DFT results

With PBE, we obtain for Mg$_6$S$_4$TeSe (P3) (remark: doubtful: it includes the strain energy of another functional's geometry) an energy of mixing ΔE$_{mix}$ (reference states: Mg$_3$S$_2$Se and Mg$_3$S$_2$Te, both in space group P31m) of -0.744 meV/atom.